DFT results

a-InGaO (In:Ga = 1:1), In atom (bonded to 6 O; 3.63 Å from the defect) at an O vacancy (charge 0; the missing O was bonded to 3 In; nearest metals In at 1.8 Å, In at 2.0 Å, In at 2.0 Å, Ga at 3.2 Å and In at 3.6 Å); DFT-r2SCAN (remark: such values missed their lab check, which had only other elements; a learned potential made the glass); ¹¹⁵In NQCC (C_Q) -404 MHz; EFG asymmetry parameter η 0.36
Al,Sc-codoped t-ZrO2 (P42/nmc) with 6.25% Al and 6.25% Sc on the cation sublattice and 3.12% of O sites vacant for charge compensation, cell and ions relaxed to zero stress, single Zr28Al2Sc2O62 SQS cell; DFT-PBEsol (remark: the same calculation in r2SCAN+rVV10 missed its lab check; a more distorted form of the stress-free polar phase is lower; the tetragonal cell is distorted, and is tetragonal only on average); relative energy with respect to the ferroelectric Pca2_1 phase -39.2 meV per formula unit